First-principles data

formula, system, method, remark, "principal hyperfine value of Lu-175, smallest in magnitude [MHz]", principal ¹⁷⁵Lu hyperfine value (middle in size) [MHz], principal ¹⁷⁵Lu hyperfine value (largest in size) [MHz]
m-hafnium(IV) oxide, "W atom occupying a Hf lattice site adjacent to a Lu atom occupying a Hf lattice site (W_{Hf}–Lu_{Hf}), charge -1, spin 1, about C1 symmetry, nucleus: Lu with 7 O at 2.15 to 2.35 Å, part of the defect, 3.3 Å from the atom with the most spin", DFT-HSE06, the isotropic part lacks core polarization, 10.4, 11.0, 12.5